First-principles data

Ir(100) slab, initially bare, with O surface coverage of 20.4 atoms per square nanometre, removal of one surface atom as IrO2(g), surface area of 1.18 nm² per cell / r2SCAN+rVV10 (remark: not checked against measurements; a rebuilt layer, which a real surface needn't reach; an upper bound; its electronic state is in doubt; r2SCAN+rVV10's magnetism here may be an artefact; this coverage is unstable against its neighbours, or a lower structure was missed) / minimum removal energy over the sites sampled, any ligands coming from the surface: 5.74 eV
(-111) surface of monoclinic ZrO<sub>2</sub>, bare at first, then loaded with 10.5 HBr per nm², removal of one surface atom as ZrBr4(g), surface area of 1.33 nm² per cell / HSE06//r2SCAN+rVV10 (remark: not checked against measurements; a rebuilt layer, which a real surface needn't reach; an upper bound) / minimum removal energy over the sites sampled, any ligands coming from the surface: 1.15 eV
fully H-passivated 4H-SiC(000-1) surface, with one H bonded to every outermost C atom, removal of one surface atom as Si(g), surface area of 0.98 nm² per cell / r2SCAN+rVV10 (remark: not checked against measurements; an upper bound; on the hexagonally stacked one of this polytype's two terraces) / minimum removal energy over the sites sampled, any ligands coming from the surface: 12.43 eV
(2×1)-reconstructed Ge(100) with one Cl on every dimer atom after Cl→F exchange of 4.7 per nm², removal of one surface atom as GeF4(g), surface area of 1.28 nm² per cell / HSE06//r2SCAN+rVV10 (remark: not checked against measurements; an upper bound) / minimum removal energy over the sites sampled, any ligands coming from the surface: 3.13 eV
Au(111) slab, initially bare, with O surface coverage of 4.6 atoms per square nanometre, removal of one surface atom as Au(g), surface area of 0.87 nm² per cell / RPBE//r2SCAN+rVV10 (remark: not checked against measurements; a rebuilt layer, which a real surface needn't reach; an upper bound) / minimum removal energy over the sites sampled, any ligands coming from the surface: 2.46 eV
β-phase Si<sub>3</sub>N<sub>4</sub>(0001) with 6.0 nm⁻² OH and 6.0 nm⁻² NH, with 6.0 nm⁻² OH exchanged for Br, removal of one surface atom as SiBr4(g), surface area of 1.50 nm² per cell / rev-vdW-DF2//r2SCAN+rVV10 (remark: not checked against measurements; an upper bound; the starting surface has a lower form) / minimum removal energy over the sites sampled, any ligands coming from the surface: 7.60 eV
CoSi<sub>2</sub>(111) with Si–Co–Si trilayer termination and 3.6 Cl atoms nm⁻² adsorbed on the initially clean surface, removal of one surface atom as SiCl4(g), surface area of 1.10 nm² per cell / r2SCAN+rVV10 (remark: not checked against measurements; an upper bound) / minimum removal energy over the sites sampled, any ligands coming from the surface: 3.44 eV
H-terminated Si(110) (one H per top Si atom) with 3.2 HCl per nm² adsorbed, removal of one surface atom as SiCl4(g), surface area of 1.25 nm² per cell / RPBE//r2SCAN+rVV10 (remark: not checked against measurements; a rebuilt layer, which a real surface needn't reach; an upper bound) / minimum removal energy over the sites sampled, any ligands coming from the surface: -0.11 eV
anatase TiO<sub>2</sub>(001) fluorinated with 4.7 terminal F nm⁻², plus 3.1 HF nm⁻² adsorbed, removal of one surface atom as H2O(g), surface area of 1.28 nm² per cell / r2SCAN+rVV10 (remark: not checked against measurements; a rebuilt layer, which a real surface needn't reach; an upper bound) / minimum removal energy over the sites sampled, any ligands coming from the surface: 1.23 eV
pristine rutile GeO<sub>2</sub>(110) after substitution of 2 Cl for each of 5.6 O/nm², removal of one surface atom as GeCl4(g), surface area of 1.07 nm² per cell / r2SCAN+rVV10 (remark: not checked against measurements; a rebuilt layer, which a real surface needn't reach; an upper bound; sensitive to the slab's thickness) / minimum removal energy over the sites sampled, any ligands coming from the surface: 1.04 eV
(001) surface of monoclinic WO<sub>3</sub>, bare at first, after ligand exchange of 5.5 O per nm² at a ratio of 2 Br per O, removal of one surface atom as WO2Br2(g), surface area of 1.08 nm² per cell / rev-vdW-DF2//r2SCAN+rVV10 (remark: not checked against measurements; a rebuilt layer, which a real surface needn't reach; an upper bound) / minimum removal energy over the sites sampled, any ligands coming from the surface: 1.58 eV
chlorine-terminated (100) surface of Si<sub>0.5</sub>Ge<sub>0.5</sub> in the 2×1 reconstruction, each dimer atom singly capped, following adsorption of 6.5 oxygen atoms per square nanometer, removal of one surface atom as SiCl2(g), surface area of 1.23 nm² per cell / rev-vdW-DF2//r2SCAN+rVV10 (remark: not checked against measurements; a rebuilt layer, which a real surface needn't reach; an upper bound; one random arrangement of the alloy) / minimum removal energy over the sites sampled, any ligands coming from the surface: 3.03 eV
GaN(10-10) + 4.1 Cl/nm² (adsorbed on the bare surface), removal of one surface atom as GaCl3(g), surface area of 0.99 nm² per cell / RPBE//r2SCAN+rVV10 (remark: not checked against measurements; an upper bound) / minimum removal energy over the sites sampled, any ligands coming from the surface: 3.85 eV
clean rutile SnO<sub>2</sub>(110) surface with 3.1 H nm⁻² adsorbed, removal of one surface atom as H2O(g), surface area of 1.29 nm² per cell / rev-vdW-DF2//r2SCAN+rVV10 (remark: not checked against measurements; a rebuilt layer, which a real surface needn't reach; an upper bound; electrons probably enter the slab's conduction band, so it's sensitive to the cell and method; sensitive to the slab's thickness) / minimum removal energy over the sites sampled, any ligands coming from the surface: 2.19 eV
Ag(111) slab, initially bare, with O surface coverage of 20.8 atoms per square nanometre, removal of one surface atom as AgO(g), surface area of 0.86 nm² per cell / rev-vdW-DF2//r2SCAN+rVV10 (remark: not checked against measurements; a rebuilt layer, which a real surface needn't reach; an upper bound; the slab may be too thin) / minimum removal energy over the sites sampled, any ligands coming from the surface: 3.65 eV
Rh(100) slab, initially bare, with Cl surface coverage of 7.0 atoms per square nanometre, removal of one surface atom as Rh(g), surface area of 1.15 nm² per cell / rev-vdW-DF2//r2SCAN+rVV10 (remark: not checked against measurements; an upper bound; its electronic state is in doubt; r2SCAN+rVV10's magnetism here may be an artefact) / minimum removal energy over the sites sampled, any ligands coming from the surface: 6.06 eV
diamond(111), with one H on each top C atom, after replacing 9.1 H per nm² by F, removal of one surface atom as CF4(g), surface area of 0.88 nm² per cell / rev-vdW-DF2//r2SCAN+rVV10 (remark: not checked against measurements; an upper bound) / minimum removal energy over the sites sampled, any ligands coming from the surface: 8.62 eV
initially bare InP(110), after adsorbing 4.1 I per nm², removal of one surface atom as InI3(g), 1.47 nm² cell / RPBE//r2SCAN+rVV10 (remark: not checked against measurements; a rebuilt layer, which a real surface needn't reach; an upper bound) / minimum removal energy over the sites sampled, any ligands coming from the surface: 1.84 eV
initially bare α-Al2O3(1-102), after adsorbing 4.1 HF per nm², removal of one surface atom as AlF3(g), 1.22 nm² cell / rev-vdW-DF2//r2SCAN+rVV10 (remark: not checked against measurements; an upper bound) / minimum removal energy over the sites sampled, any ligands coming from the surface: 6.09 eV